Calculated properties

| crystal | system | method | remark | result |
|---|---|---|---|---|
| gaseous (CF3)2C=CH2 | name: hexafluoroisobutene | PBE0-D3(BJ)//ωB97X-D3(BJ) | not checked against measurements | first VDE of the corresponding monoanion 1.06 eV |
| bare Ge(100)-p(2×2), buckled-dimer reconstruction | reaction MoO2Cl* → MoO2* + Cl* (further dissociation; following MoO2Cl2 → MoO2Cl* + Cl*; the grafted Mo is bonded to three Ge of the surface), 1.28 nm² cell | RPBE//r2SCAN+rVV10 | not checked against measurements; a lower path may exist | activation energy barrier (Ea) 1.51 eV; reverse activation energy 0.73 eV |
| OH-terminated disordered RuO₂ layer on Ru(0001) at 3.8 OH/nm², modelling native ruthenium oxide | aniline adsorbed, 1.57 nm² cell | transition-state theory on optB88-vdW//r2SCAN+rVV10 | not checked against measurements; its electronic state is in doubt; one patch of a glass that a learned potential made | Arrhenius parameter Ea of molecular desorption at 250 °C 1.64 eV; log10 of the first-order rate constant for molecular desorption in s⁻¹ at 150 °C -1.2; log10 of the first-order rate constant for molecular desorption in s⁻¹ at 250 °C 2.5; log10 of the first-order rate constant for molecular desorption in s⁻¹ at 350 °C 5.1; log10 of the first-order rate constant for molecular desorption in s⁻¹ at 450 °C 6.9 |
| clean Cu(111) | tetrakis(ethylmethylamido)hafnium adsorbed on a full inhibitor layer of butanethiol (bound by BuSH → C4H9S* + ½ H2; 6.1 per nm²), less one molecule per cell,, 1.48 nm² cell | transition-state theory on optB88-vdW//r2SCAN+rVV10 | not checked against measurements; with estimated vibrations | log10 of the first-order rate constant for molecular desorption in s⁻¹ at 150 °C 10.7; log10 of the first-order rate constant for molecular desorption in s⁻¹ at 250 °C 12.5 |